First-principles data

C1 Cd1 S1 Si1 (#156) | SevenNet-0 (machine-learned potential) | volume: 16.0 Å³ per atom
Hf1 Nb3 Se8 (#65) | PBEsol | volume: 23.4 Å³ per atom
MgCrO4 (Cmcm) | PBEsol | computed smallest direct gap: 2.411 eV
Ce2 O6 Zr1 (#164), biaxial ε_∥ = -0.8%, (0001) plane | PBE | volume: 12.7 Å³ per atom
Fe8 Hf3 Nb1 (#156), -1.6% uniaxial strain parallel to [0001] | PBE | volume: 13.8 Å³ per atom
CdI2-type magnesium iodide, biaxial ε_∥ = -1.6%, (0001) plane | rVV10 | energy relative to the unstrained cell: 3.289 meV/atom | mean in-plane stress, positive in tension: -0.981 GPa
Ir5Sn7 (I4mm), +3% uniaxial strain along [001] | MACE-MPA-0 (machine-learned potential) | energy relative to the unstrained cell: 8.274 meV/atom | uniaxial stress, positive in tension: 4.380 GPa
N5 Ta4 (#87), biaxial ε_∥ = -2%, (110) plane | PBEsol | volume: 10.7 Å³ per atom
IrCuAl2 (P4/mmm) | PBE | density: 9.476 g/cm³ | mean distance to the nearest neighbour: 2.596 Å | lattice constant a: 2.994 Å | lattice constant c: 6.055 Å | mean distance from the Ir site to its 8 nearest neighbours: 2.615 Å
Ge1 Hf2 O6 (#5), (100) biaxial strain, ε_∥ = +3.6%, ε_⊥ = 0 | PBE | computed band gap: 4.17 eV
Hf1 N6 Nb2 Ti3 (#123) | r2SCAN | energy of formation: -1.70 eV per atom
Ni1 Sb3 (#204), fixed RhSb₃ cell | r2SCAN | lowest optical phonon at the zone centre (negative if imaginary): 66.72 cm⁻¹
Th1 Zn2 (#191), fixed ThNi₂ cell | r²SCAN+rVV10 | computed band gap: 0.00 eV
C2 Cu3 Pr1 (#191) | PBE | energy of formation: 0.60 eV per atom
Al1 Ga2 In3 N6 (#156) | PBEsol (remark: doubtful: the gap is so narrow that the bands may be inverted) | hole mass (harmonic mean over directions): 0.195 m_e
Ge3Si5 (Amm2), +1.5% biaxial strain in the (001) plane | Tersoff (force field) | volume: 21.3 Å³ per atom